At the PBEsol on HSE06 geometries level, a tungsten interstitial in diamond cubic silicon (charge +1, spin 1/2, about C3v symmetry, nucleus: Si with 4 Si at 2.34 to 2.35 Å, 4.84 Å from the atom with the most spin) (remark: sensitive to the k-mesh; rough, as it's sensitive to the k-mesh; the isotropic part lacks core polarization) shows an isotropic ²⁹Si hyperfine parameter A_iso of -21.4 MHz and an anisotropic ²⁹Si hyperfine constant b (A∥ = a + 2b) of -4.66 MHz. At the HSE06 level, a fluorine atom occupying a carbon lattice site neighboring a missing silicon atom in 4H-silicon carbide (4H polytype, charge -2, spin 1/2, on the hexagonal site of Si and the quasi-cubic site of C, about C1 symmetry, nucleus: Si with 4 C at 1.83 to 1.92 Å, 1.83 Å from the atom with the most spin) (remark: the isotropic part lacks core polarization) shows an isotropic ²⁹Si hyperfine parameter A_iso of 31.5 MHz and an anisotropic ²⁹Si hyperfine constant b (A∥ = a + 2b) of 0.92 MHz. At the DD-PBE0 on HSE06 geometries level, Mg on Si's site next to P on Si's site in alpha-quartz SiO2 [P3221] (charge 0, spin 1/2, about C1 symmetry, nucleus: Si with 4 O at 1.58 to 1.64 Å, 4.02 Å from the atom with the most spin) (remark: HSE06, which gave the structure, may spread the hole too far; the isotropic part lacks core polarization) shows an isotropic ²⁹Si hyperfine parameter A_iso of 1.60 MHz and an anisotropic ²⁹Si hyperfine constant b (A∥ = a + 2b) of -0.41 MHz. According to r²SCAN on HSE06 geometries, a chromium atom occupying a silicon lattice site in β-silicon nitride [P63/m, no. 176] (charge +1, spin 1/2, about Cs symmetry, nucleus: Si with 4 N at 1.72 to 1.76 Å, 3.11 Å from the atom with the most spin, mean of 2 alike) (remark: the isotropic part lacks core polarization) has an isotropic ²⁹Si hyperfine parameter A_iso of -2.48 MHz and an anisotropic ²⁹Si hyperfine constant b (A∥ = a + 2b) of -0.61 MHz.